DFT results

DFT-r2SCAN gives VPd6In (space group P4/mmm) (at 2.5 GPa) a ΔV/V0 of -1.397 %. r2SCAN+D3(BJ) predicts that C₉H₉ClO₃ (space group P2₁, monoclinic) (at 0.5 gigapascals) has a ΔV/V0 of -3.848 %. DFT-r2SCAN gives YCo₂Si₂ (space group I4/mmm, tetragonal) (at 20 gigapascals) a ΔV/V0 of -9.651 %. DFT-r2SCAN gives ScZrTaO₆ (space group P4₂nm, tetragonal) (at 5 gigapascals) a ΔV/V0 of -2.223 %. DFT-r2SCAN predicts that Zr₄Ir₂Co (space group R3̄m, rhombohedral) (at 8 gigapascals) has a ΔV/V0 of -4.563 %. DFT-r2SCAN predicts that Ru₅Pt₂Si₂Ge₂ (space group P3m1, trigonal) (at 10 gigapascals) has a ΔV/V0 of -4.223 %. r2SCAN+D3(BJ) gives C₂₀H₈S₂ (space group P2₁/c, monoclinic) (at 3 gigapascals) a ΔV/V0 of -12.68 %. DFT-r2SCAN gives La₆InGa (space group P6̄m2, hexagonal) (at 1 gigapascals) a ΔV/V0 of -2.349 %. DFT-r2SCAN predicts that Ga₃B₂SbN₃As₃ (space group P31m, trigonal) (at 1.5 gigapascals) has a ΔV/V0 of -1.412 %. DFT-r2SCAN gives CoZn₆Pd (space group P4/mmm, tetragonal) (at 10 gigapascals) a ΔV/V0 of -6.123 %. HSE06+D3 predicts that Hf₄ZrS₆Se₄ (space group P3m1, trigonal) (at 1 gigapascals) has a ΔV/V0 of -3.995 %. DFT-r2SCAN predicts that PdPt₂NiGe₂ (space group P3m1, trigonal) (at 4.5 gigapascals) has a ΔV/V0 of -2.618 %.